Computed values

the reaction cyclo[CH2CH2CH2CH2CH2CH2CHCH]* → cyclo[CH2CH2CH2CHCH2CH2CHCH]* + H* on Al/Cu-terminated θ-CuAl2(101); harmonic transition-state theory on optB88-vdW//rev-vdW-DF2 (remark: the same calculation in rev-vdW-DF2 missed its lab check on barriers); log10 of the forward rate constant in s⁻¹ at 200 °C: -2.9; log10 of the forward rate constant in s⁻¹ at 300 °C: -0.2; log10 of the forward rate constant in s⁻¹ at 400 °C: 1.8; log10 of the backward rate constant in site⁻¹ s⁻¹ at 300 °C and unit coverages: 1.0; log10 of the reaction probability per incident gas molecule at 300 °C: -10.7
bare Ru(10-10) surface, etch step HF(g) → F (on 1 Ru) + H (on 3 Ru) (HF breaking its H-F bond), simulation cell with a 0.92 nm² cross-section parallel to the surface; r²SCAN+rVV10 (remark: its electronic state is in doubt; r2SCAN+rVV10's magnetism here may be an artefact); ZPE(TS) − ZPE(separated reactants): -0.13 eV; zero-point energy contribution to the adsorption energy prior to reaction: 0.04 eV; ΔZPE of reaction (separated reactants → product): -0.06 eV
La2O3(0001) (hexagonal), starting from the bare surface, with 5.8 O per square nanometre exchanged for 2 Cl apiece, simulation cell with a 1.20 nm² cross-section parallel to the surface; RPBE//r²SCAN+rVV10 (remark: a rebuilt layer, which a real surface needn't reach); vacuum potential energy step change from the unmodified surface, relative to the deep-slab potential: 1.26 eV
Cu (copper) (space group Fm-3m, #225), B atom adsorption on the (111) surface, unreconstructed stepped (557) with 12.4 Å terraces and close-packed A steps (square microfacet), hcp-hollow B at the step every 7.6 Å along it, bonded to 1 terrace and 2 upper-edge Cu; DFT-PBEsol; vertical position with respect to the bulk-terminated step edge (positive upward): 1.02 angstrom; signed horizontal distance from the ideal, unrelaxed step edge (downhill positive): -0.81 angstrom; shortest boron-copper distance: 1.89 angstrom
sphalerite zinc telluride, Pt interstitial (Pt_i); r²SCAN+rVV10 with HSE06 band edges (remark: a lower state may be missing; spin-orbit coupling matters here, and is left out; less sure for a partly filled d or f shell); (+/0) CTL above the VBM: 0.33 eV; (+/0) CTL below the CBM: 2.00 eV
amorphous In-Ga-Zn oxide (In:Ga:Zn = 2:3:1), Ga atom (bonded to 5 O; 3.85 Å from the defect) at an O vacancy holding one H (charge -1; as H on metal; the missing O was bonded to 1 In, 1 Ga and 1 Zn; nearest metals In at 1.8 Å, Zn at 2.1 Å, Ga at 2.3 Å, In at 3.2 Å and In at 3.3 Å); DFT-r2SCAN (remark: such values missed their lab check; a learned potential made the glass; it may ionize in a larger cell; metals trap two of the electrons, and in HSE06 such forms are almost never as stable as charge +1; includes a lasting rearrangement of the glass); ⁷¹Ga quadrupolar coupling constant C_Q: -12.2 MHz; EFG asymmetry parameter η: 0.82
(111)-oriented polar orthorhombic Hf0.5Zr0.5O2 (space group Pca2_1) between short-circuited (0001)-oriented ruthenium electrodes, 6 cation planes thick, ordered alloy, hcp Ru strained to the oxide's in-plane lattice, abrupt single-domain model, P relative to fluorite (cubic), top Ru electrode with its interface plane replaced by Pt, P away from the top interface; LDA on r²SCAN+rVV10 geometries (remark: not checked against measurements); shift of the top interface's electron barrier from the unmodified interface's: 0.48 eV
GaSb (gallium antimonide) (space group F-43m, #216), pulled along [100] under a steady isostatic pressure of 4 GPa, otherwise free to deform, stress and strain zeroed after pressurization; HSE06 on r²SCAN geometries (remark: not checked against measurements; a rough estimate, from a coarse k-mesh); estimated ideal tensile strength σ_ideal at the r2SCAN peak-stress strain: 17.3 GPa
rearranged form of fluorinated α-Al2O3(1-102), with terminal F and bridging F, after adsorbing 3.3 HF per nm², simulation cell with a 1.22 nm² cross-section parallel to the surface; r²SCAN+rVV10 (remark: a rebuilt layer, which a real surface needn't reach; from a provisional projection); mean O–Al back-bond ICOHP on the unmodified surface (bonds that stay intact, surface O later lifted and bonded to 1 added H): -5.21 eV; average ICOHP of the intact O–Al back bonds after modification for a lifted surface O atom bonded to 1 added H: -5.54 eV
gas-phase reaction MoO2(acac)2 + cyclo[NHSiH2NHSiH2] → MoO(cyclo[NSiH2NHSiH2])(acac)2(OH), second reactant: a molecular model of a silazane ring of two Si; surface modeled: silicon nitride; acac: acetylacetonate; ωB97M-V//ωB97X-D3(BJ); quantum tunnelling correction factor at 100 °C from the Eckart model for the highest transition state: 6.6; quantum tunnelling correction factor at 200 °C from the Eckart model for the highest transition state: 2.8; quantum tunnelling correction factor at 300 °C from the Eckart model for the highest transition state: 2; quantum tunnelling correction factor at 400 °C from the Eckart model for the highest transition state: 1.6
3C-gallium phosphide, H–Si complex (H_i–Si_Ga), charge +1, spin 1/2, about C3v symmetry, nucleus: P with 1 H at 1.62 Å and 3 Ga at 2.34 Å, with the most spin; DFT-HSE06 (remark: this charge is never the stable one; the isotropic part lacks core polarization); smallest-magnitude principal value of the ³¹P hyperfine tensor: 156 MHz; intermediate-magnitude principal value of the ³¹P hyperfine tensor: 156 MHz; largest-magnitude principal value of the ³¹P hyperfine tensor: 637 MHz
amorphous In-Ga oxide (In:Ga = 3:1), O atom (bonded to 2 In and 1 Ga; 3.23 Å from the defect) at interstitial H (charge -1; as H on metal; nearest metals In at 1.8 Å, In at 1.9 Å, Ga at 2.8 Å, In at 3.1 Å and In at 3.4 Å); LAK on r²SCAN geometries (remark: such values missed their lab check; a learned potential made the glass; usually not the lowest form at this charge); ¹⁷O quadrupolar coupling constant C_Q: 4.55 MHz
HfZrO4 (HZO) (space group Pc, #7), Y–Al complex (Y_Zr–Al_Hf), polar orthorhombic phase, Hf and Zr in alternate (001) planes, charge -1, spin 1/2, about C1 symmetry, nucleus: O with 2 Hf at 2.02 to 2.22 Å and 1 Zr at 2.18 Å, 2.59 Å from the atom with the most spin; DFT-HSE06 (remark: this charge is never the stable one); atomic p spin population ρp (PAW sphere): 0.064 electrons
dissociation of adsorbed CH3CH2OH into adsorbed CH3CH2O and H on Rh(111) at an EtCp precoverage of 1.9 nm⁻², 1.57 nm² of surface per periodic cell; harmonic transition-state theory on RPBE//rev-vdW-DF2 (remark: the reactant is unbound in this method, so this means little); log10 of the forward rate constant in s⁻¹ at 200 °C: 4.0; log10 of the forward rate constant in s⁻¹ at 300 °C: 5.4; log10 of the forward rate constant in s⁻¹ at 400 °C: 6.4
the gas-phase ion-pair formation e⁻ + Sn(OEt)4 → Sn(OEt)3⁻ + OEt⁺ (rearranged) + e⁻; PBE0-D3(BJ)//ωB97X-D3(BJ) (remark: not checked against measurements); thermochemical threshold Eth(0 K): 6.33 eV
amorphous ternary oxide containing indium and gallium in a mole ratio of 1 to 2, O atom (neighbours Ga at 1.85 Å (which has 5 O), Ga at 1.91 Å (3 O), In at 2.12 Å (6 O); 2.61 Å from the defect) at an O vacancy holding one H (charge -1; as H on metal; the missing O was bonded to 2 Ga; nearest metals Ga at 1.4 Å, Ga at 1.7 Å, Ga at 2.6 Å, In at 2.9 Å and In at 3.5 Å); HSE06 on r²SCAN geometries (remark: such values missed their lab check; a learned potential made the glass; metals trap two of the electrons, and in HSE06 such forms are almost never as stable as charge +1); ¹⁷O quadrupolar coupling constant C_Q: 5.13 MHz; EFG asymmetry parameter η: 0.34